Computed values

Compound; Space group; Case; Theory; Remark; ΔEf [eV]
VOF; P41212; Va_F (q = 0), 24-atom cell, from the pure elements; PBEsol; -; 5.39
ordered Sn0.3125Ge0.3125Si0.375; P1; Vac_Ge (q = 0) (site 2 of 5), 32-atom cell, from the pure elements; SevenNet-l3i5+D3(BJ) (machine-learned potential); -; 0.61
Ag7Al; P-1; N_i (q = 0), 24-atom cell, Ag-rich; mBEEF; doubtful: it includes the strain energy of another functional's geometry; 1.93
YPd4Zn8; C2/m; Zn_Pd (q = 0), 26-atom cell, from the pure elements; r²SCAN; -; 0.85
MgRhSi2; Cmcm; Vac_Si (q = 0), 32-atom cell, from the pure elements; r²SCAN; -; 1.31
ordered Si0.5Ge0.25Sn0.25; P1; Ge_Si (q = 0) (next to 3 Ge and 1 Sn), 32-atom cell, from the pure elements; r²SCAN; -; -0.11
PtNi2Si3; R3m; Si_Pt (q = 0), 24-atom cell, from the pure elements; PBEsol; -; 0.26
AlGeTe3; -; neutral Te vacancy in a sheet, 40-atom cell, from the pure elements; mBEEF; doubtful: it includes the strain energy of another functional's geometry; 0.89